Calculated properties

Compound & Case & Functional & Remark & Result \\
\hline
reaction Rh(EtCp)(CO)2* → Rh(cyclo[C(CHCH3)CHCHCHCH])(CO)2* + H* on Rh(111) precovered with 5.7 NH per nm² & simulation cell of 1.57 nm² in the surface plane & harmonic transition-state theory on r2SCAN+rVV10//rev-vdW-DF2 & the same calculation in rev-vdW-DF2 missed its lab check on clean surfaces' barriers; the slab's lower magnetic state isn't used; may be too fast, as any rise to the separated fragments isn't counted & log10 k_fwd (s⁻¹) at 200 °C 6.6; log10 k_fwd (s⁻¹) at 300 °C 7.6; log10 k_fwd (s⁻¹) at 400 °C 8.4; decadic logarithm of the reactive sticking coefficient at 300 °C in the absence of blocking by the layer 0.0 \\
NH2* → NH* + H* on Ru(10-15) precovered with 8.9 × 10¹⁴ NH cm⁻² & simulation cell of 1.35 nm² in the surface plane & harmonic transition-state theory on rev-vdW-DF2 & this method missed its lab check on clean surfaces' barriers & log10 k_fwd (s⁻¹) at 200 °C -0.3; log10 k_fwd (s⁻¹) at 300 °C 2.2; log10 k_fwd (s⁻¹) at 400 °C 4.0 \\
the reaction N2O* → N2* + O* on Ir(111) precovered with 1.9 (EtCp) per nm² & 1.61 nm² cell & harmonic transition-state theory on optB88-vdW//rev-vdW-DF2 & the same calculation in rev-vdW-DF2 missed its lab check on clean surfaces' barriers; no saddle was found on the path & log10 k_fwd (s⁻¹) at 200 °C 13.0; log10 k_fwd (s⁻¹) at 300 °C 13.1; log10 k_fwd (s⁻¹) at 400 °C 13.1; common logarithm of the rate constant of the back reaction in s⁻¹ per site, at 300 °C and unit coverages -4.6; decadic logarithm of the reactive sticking coefficient at 300 °C in the absence of blocking by the layer 0.0 \\
(CH3)2NNH2* dissociation to CH3N(CH2)NH2* + H* on I/Mo(110) with 5.3 I atoms/nm² & simulation cell of 1.12 nm² in the surface plane & harmonic transition-state theory on r2SCAN+rVV10//rev-vdW-DF2 & the same calculation in rev-vdW-DF2 missed its lab check on clean surfaces' barriers; the barrier may be too high, as the path starts above the reactants' lowest state; may be too fast, as any rise to the separated fragments isn't counted & log10 k_fwd (s⁻¹) at 200 °C 3.2; log10 k_fwd (s⁻¹) at 300 °C 4.7; log10 k_fwd (s⁻¹) at 400 °C 5.8 \\